bond scission of adsorbed CHOH that gives CH* and OH* on the Al-terminated (100) surface of NiAl by rev-vdW-DF2 (remark: this method missed its lab check) → E_TS − E_IS, with the adsorbed reactant as initial state 0.06 eV